Computed values

r2SCAN+rVV10 run on Fm-3m PtSn2(110) on Cmcm ZrSi2(010) finished: interfacial work of separation = 2.23 J m-2, minimum distance across the interface d_min = 2.73 Å, work function difference (film minus the substrate) = 1.15 eV
r2SCAN+rVV10 run on Bi2Te3(0001) deposited on Ba4Ta2O9(0001) finished: interfacial work of separation = 0.24 J m-2, minimum distance across the interface d_min = 3.49 Å, interface dipole potential = 1.43 eV
r2SCAN+rVV10 run on SrBi2O4(100) deposited on Gd3Ga5O12(110) finished: interfacial work of separation = 0.76 J m-2, minimum distance across the interface d_min = 1.95 Å, interface dipole potential = -0.80 eV
r2SCAN+rVV10 run on Cmcm NiB(010) on Fm-3m HoS(100) finished: interfacial work of separation = 1.92 J m-2, minimum distance across the interface d_min = 2.54 Å, work function difference (film minus the substrate) = 2.84 eV
r2SCAN+rVV10 run on Ag(111)–anti-CdI2-structured Ta2C(0001) interface finished: interfacial work of separation = 3.24 J m-2, work of adhesion (lesser of the work of separation and twice the metal surface energy) = 2.48 J m-2, Young contact angle θY = 0 degrees, film–substrate separation = 2.41 Å
r2SCAN+rVV10 run on Mo(110)–rock salt-structured LiF(110) interface (remark: this method failed a lab check: a work of adhesion's change between two substrates) finished: interfacial work of separation = 0.71 J m-2, work of adhesion (lesser of the work of separation and twice the metal surface energy) = 0.71 J m-2, Young contact angle θY = 142 degrees
r2SCAN+rVV10 run on Mg(0001)–SiC(10−10) (4H type) interface (remark: this method failed its lab check) finished: interfacial work of separation = 2.45 J m-2, work of adhesion (lesser of the work of separation and twice the metal surface energy) = 1.33 J m-2, Young contact angle θY = 0 degrees
r2SCAN+rVV10 run on TiO2(100) [P42/mnm] deposited on KH(100) finished: interfacial work of separation = 0.26 J m-2, minimum distance across the interface d_min = 2.79 Å, interface dipole potential = 1.41 eV
r2SCAN+rVV10 run on NbP(103) deposited on In2Si2O7(110) (remark: this method failed a lab check: work of separation) finished: interfacial work of separation = 1.42 J m-2
r2SCAN+rVV10 run on Pm-3m ScRh3(100) on Fm-3m MgO(100) (remark: this method failed a lab check: work of separation) finished: interfacial work of separation = 1.11 J m-2
r2SCAN+rVV10 run on Sb(0001)–rock salt-structured ZrN(001) interface finished: interfacial work of separation = 1.10 J m-2, work of adhesion (lesser of the work of separation and twice the metal surface energy) = 0.60 J m-2, Young contact angle θY = 0 degrees, film–substrate separation = 2.91 Å
r2SCAN+rVV10 run on Cd(0001) on B-ended W2B(001) (CuAl2 structure) finished: interfacial work of separation = 1.86 J m-2, Young contact angle θY = 0 degrees, film–substrate separation = 1.83 Å
r2SCAN+rVV10 run on CoGe(001) deposited on Sr3Ti2O7(001) (remark: this method failed a lab check: work of separation) finished: interfacial work of separation = 1.54 J m-2
r2SCAN+rVV10 run on SrNb2O6(101) deposited on InGaN2(110) [wurtzite (10-10)] finished: interfacial work of separation = 1.67 J m-2, minimum distance across the interface d_min = 1.86 Å, interface dipole potential = 0.01 eV
r2SCAN+rVV10 run on V3B2(110) deposited on t-HfO2(100) (remark: this method failed a lab check: work of separation) finished: interfacial work of separation = 2.24 J m-2
r2SCAN+rVV10 run on Hf(0001) on NaF(001) (rock salt structure) (remark: this method failed a lab check: a work of adhesion's change between two substrates) finished: interfacial work of separation = 0.52 J m-2, work of adhesion (lesser of the work of separation and twice the metal surface energy) = 0.52 J m-2, Young contact angle θY = 139 degrees
r2SCAN+rVV10 run on SrO2(001) deposited on NaI(100) finished: interfacial work of separation = 0.28 J m-2, minimum distance across the interface d_min = 2.48 Å, interface dipole potential = -0.38 eV
r2SCAN+rVV10 run on Au(111)–TiSi-terminated Mn5Si3-structured Ti5Si3(0001) interface (remark: this method failed its lab check) finished: interfacial work of separation = 2.62 J m-2, Young contact angle θY = 0 degrees
r2SCAN+rVV10 run on RuB2(110) deposited on BaNb4O6(001) finished: interfacial work of separation = 1.46 J m-2, minimum distance across the interface d_min = 2.34 Å, work function difference (film minus the substrate) = 1.99 eV
r2SCAN+rVV10 run on R-3c AlF3(11-20) on P21/c Ba3As14(010) finished: interfacial work of separation = 0.54 J m-2, minimum distance across the interface d_min = 2.51 Å, interface dipole potential = 1.67 eV
r2SCAN+rVV10 run on hexagonal La(0001) deposited on Ti3Al(0001) finished: interfacial work of separation = 2.61 J m-2, minimum distance across the interface d_min = 2.91 Å, work function difference (film minus the substrate) = -1.00 eV
r2SCAN+rVV10 run on I-42d AgGaSe2(101) on I-42d CdSnP2(101) finished: interfacial work of separation = 0.89 J m-2, closest atomic contact across the interface = 2.39 Å, interface dipole energy = 0.52 eV
r2SCAN+rVV10 run on Zn(0001) on NbC(001) (rock salt structure) finished: interfacial work of separation = 1.33 J m-2, work of adhesion (lesser of the work of separation and twice the metal surface energy) = 1.15 J m-2, Young contact angle θY = 0 degrees, film–substrate separation = 2.57 Å
r2SCAN+rVV10 run on LaB6(111) deposited on Cu(111) finished: interfacial work of separation = 2.18 J m-2, minimum distance across the interface d_min = 2.05 Å, work function difference (film minus the substrate) = -1.01 eV